First-principles data

We ran HSE06 hybrid DFT on Cr2Ta2C3 (P-1) and found that its N(E) within ~0.4 eV of E<sub>F</sub> is 0.329 states/eV per atom.

When a (101)-oriented Sc<sub>2</sub>NiAl<sub>4</sub>Si<sub>2</sub> surface (I4/mmm, No. 139) (7.8 Å thick film) is calculated with DFT-LDA, the N(E) within ~0.2 eV of E<sub>F</sub> is 0.542 states/eV per atom.